First-principles data

r2SCAN meta-GGA predicts that gallium sesquitelluride [No. 9] (carriers: holes, level: amset, length: 16, thickness: 5, oxide: 1, gates: 2, supply: 0.7, off: -8) has a pMOS SS of 71 mV per decade, a PMOS DIBL of 63 mV/V, a hole mobility along the channel of 290 cm² V⁻¹ s⁻¹ and a hole–polar-phonon scattering rate in the channel of 36.3 per ps.